Computed values

With r²SCAN+DMFT at 600 K with a fixed double counting, we obtain for Mn₃TaHf₂ (space group P6₃/mmc) (remark: with mostly assumed scattering) an electronic contribution to the thermal conductivity of the paramagnetic phase at 600 K (DMFT) of 15.3 W/m-K.